compound	symmetry	system	functional	result
trigonal GeSc4Se7	P-3m1, #164	+2.25% uniaxial strain along [11-20]	HSE06 hybrid DFT	calculated band gap 1.69 eV
rhombohedral Ti7In4 intermetallic	R-3m, #166	-	MACE-MPA-0 (machine-learned potential)	lowest Γ-point phonon frequency excluding acoustic modes (imaginary reported as negative) -39.84 cm⁻¹
tetragonal gadolinium platinum silicide Gd2Pt5Si2	P4/mmm, #123	-	DFT (PBEsol)	elastic constant C13 150.4 GPa; elastic constant C33 264.3 GPa; elastic constant C44 87.17 GPa; maximum atom-resolved spin moment 6.956 Bohr magnetons; ν_VRH 0.346; longitudinal wave velocity of the polycrystalline aggregate 4.116 km/s
ZrPtS4	P2/m	-1% biaxial strain in the (100) plane	r²SCAN+D3(BJ)	V/N 20.3 A^3/atom
double perovskite Cs2NaBiBr6	-	-	r2SCAN meta-GGA	B0 18 GPa
SiGe8C7	P3m1	-	HSE06 hybrid DFT	N(E) within ~0.4 eV of EF 0.162 states/eV per atom
monoclinic KAuPSe3	C2/m, #12	+1.2% uniaxial strain along [100]	r2SCAN meta-GGA	V/N 27.9 A^3/atom
ScSnCl5	Immm	-	PET-MAD-S 1.6 (machine-learned potential)	lowest Γ-point phonon frequency excluding acoustic modes (imaginary reported as negative) -71.82 cm⁻¹